DFT results

Boltzmann equation in PET-OMat, on a structure that the potential relaxed and DFT didn't gives Mg3VO4 in Pm-3m (temperature: 300) (remark: without scattering by spins) a κL along b at 300 K (BTE, MLIP) of 26.98 W/m·K and a phonon thermal conductivity along the c axis at 300 K from the BTE with an ML potential of 26.98 W/m·K.